Computed values

SrCaMnO4 [I4mm] was studied in r2SCAN+U, where its energy above the hull (EAH) equals 18 meV per atom and its crystallographic density Dx equals 4.81 g/cm^3.